Formula, Symmetry, Method, "κ_l,avg (300 K) [W m-1 K-1]", Average lattice thermal conductivity of the isotopically pure crystal at room temperature [W m-1 K-1]
NaCaP, "F-43m, no. 216", DFT-r2SCAN, 8.962, 9.055